DFT results

Au$_4$AgIn$_3$Bi$_2$ intermetallic in P3m1, trigonal, $\mathrm{Mn_{Bi}}$ center (11-fold site), substitution level 1/6 by GGA-PBEsol => substitution energy 0.5 eV